With PBEsol, we obtain for wurtzite Al0.75Sc0.25N with B on 8.33% of the cation sites ((0001) film at 0% biaxial strain, one quasi-random Al32Sc12B4N48 cell, uniform polarization reversal through the layered hexagonal structure) a P_s along c (ΔP/2) of 121.0 μC cm⁻². Calculations on the reaction SiH4(g) → SiH3* + H* (dissociative adsorption) at the two atoms of one dimer (bare Si and bare Si) on bare Si(001)-2×1 surface with one As atom buried just below the reaction site (in-plane supercell area 2.36 nm²) with HSE06-D3(BJ)//r2SCAN+rVV10 (remark: r2SCAN+rVV10 missed its lab check on barriers; its electronic state is in doubt) yield a ΔE‡ (from the adsorbed state) of 0.43 eV, a ΔE_TS with reactants at infinite separation as reference of -0.06 eV, a reverse barrier of 2.04 eV and an overall energy barrier (largest rise from any state to a later one) of 0.43 eV.